Calculated properties

Q: What does HSE06 hybrid DFT give for the (101) Mg2TeS surface (I-42d, tetragonal) (top layer half a layer of Mg, then Te, from the bulk band edges)?
A: The ionization potential is 6.40 eV.

Q: What does r2SCAN+rVV10 give for CoNbTe2 (Cmce, orthorhombic)?
A: The ΔH_f is -0.37 eV per atom.

Task: estimate the r2SCAN meta-GGA result for the (10-12) CaZn2P2 surface (P-3m1, trigonal) (top layer P, then Zn, from the bulk band edges).
Answer: conduction band minimum below the vacuum level 3.41 eV

Q: What does r2SCAN+rVV10 give for the (11-1) C6H8MnO4 surface (C2/c, monoclinic) (top layer H, then H and MnHO)?
A: The calculated band gap at the surface is 3.06 eV.

Q: What does r2SCAN with HSE06 band edges give for a native Rb interstitial (Rb_i) in RbHfF5 (Cmce, orthorhombic) (at the defect's most favorable μ limit) (remark: further charges may be stable)?
A: The defect formation enthalpy with the Fermi energy at midgap is -0.11 eV.

Q: What does r2SCAN+rVV10 with HSE06 band edges give for N on O's site in C10H10Na2O8S2 (P21/c) (site 4e at 0.18 0.61 0.84, in equilibrium with the phases into which the crystal would decompose)?
A: The defect formation enthalpy with the Fermi energy at midgap is 2.35 eV.

Task: estimate the HSE06 hybrid DFT result for the (105) Ba5Se4S surface (Immm, orthorhombic) (top layer Ba5Se4S, then Ba5Se4S, from the bulk band edges).
Answer: conduction band minimum below the vacuum level 2.06 eV

Q: What does r2SCAN meta-GGA give for a neutral Y vacancy in YSi2 (P6/mmm) (Y-rich)?
A: The unrelaxed formation energy E_f is 3.36 eV.

Q: What does r2SCAN meta-GGA give for the (110) Ge7Si25 surface (P1, triclinic) (top layer Ge4Si4, then Ge2Si6)?
A: The work function Φ is 5.10 eV.

Q: What does r2SCAN+rVV10 give for the (010) surface of potassium monophosphide (KP) (P2_12_12_1, orthorhombic) (top layer K, then P and K)?
A: The calculated band gap at the surface is 0.93 eV.

Q: What does HSE06 hybrid DFT give for F on Se's site in Cu2CdSiSe4 (Pmn21) (site 4b at 0.23 0.16 0.64) (remark: further charges may be stable)?
A: The trap level E_t − E_v (0/+1) is 1.55 eV and the trap depth E_c − E_t (0/+1) is 0.02 eV.

Task: estimate the r2SCAN+rVV10 result for the (100) HgCd2Te2Se surface (Cmc2_1, orthorhombic) (top layer HgSe, then Cd, from the bulk band edges).
Answer: conduction band minimum below the vacuum level 4.91 eV

Q: What does r2SCAN with HSE06 band edges give for Cl on Se's site in RuMo2Se4 (P-1) (site 2i at 0.28 0.79 0.78, in the growth that favours it most)?
A: The defect formation enthalpy with the Fermi energy at midgap is 0.50 eV.

Task: estimate the r2SCAN+rVV10 with HSE06 band edges result for a Cl-for-S substitution (Cl_S) in Ag3NbS4 (P-43m, cubic).
Answer: unpaired-spin count for q = +1 0.00, unpaired-spin count for q = 0 1 and unpaired-spin count for q = -1 0.00

Q: What does r2SCAN with HSE06 band edges give for an Al-for-Si substitution (Al_Si) in 27R-silicon carbide (3a position (0, 0, 0.44), optimal growth conditions for forming this defect) (remark: further charges may be stable)?
A: The defect formation enthalpy with the Fermi energy at midgap is 0.70 eV.

Q: What does r2SCAN+rVV10 with HSE06 band edges give for a native Au interstitial (Au_i) in Sm3Au3Bi4 (I-43d, cubic) (at the defect's most favorable μ limit)?
A: The defect formation enthalpy with the Fermi energy at midgap is 0.61 eV.